Simulation summary

We ran HSE06 on a sulfur substitutional on oxygen in ordered Hf0.5Zr0.5O2 (Pc) (polar orthorhombic phase, Hf and Zr in alternate (001) planes, charge +1, spin 1/2, on the O site with 2 Hf and 1 Zr at a mean 2.11 Å, about C1 symmetry, nucleus: S with 2 Hf at 2.37 to 2.47 Å, 1 Zr at 2.50 Å and 2 O at 2.60 to 2.65 Å, part of the defect and with the most spin) (remark: this charge is never the stable one; the isotropic part lacks core polarization) and found that its ³³S HFC tensor principal component (smallest in magnitude) is -42.4 MHz, its principal component of A(³³S) with the second-largest magnitude is -43.2 MHz and its largest-magnitude principal value of the ³³S hyperfine tensor is 166 MHz.
When B on Al's site next to S on N's site in wurtzite AlN (P63mc) (charge 0, spin 1/2, about Cs symmetry, nucleus: S with 3 Al at 2.18 to 2.21 Å, part of the defect, 2.52 Å from the atom with the most spin) is calculated with HSE06 (remark: this charge is never the stable one; the isotropic part lacks core polarization), the ³³S HFC tensor principal component (smallest in magnitude) is 0.41 MHz, the principal component of A(³³S) with the second-largest magnitude is 0.61 MHz and the largest-magnitude principal value of the ³³S hyperfine tensor is 1.19 MHz.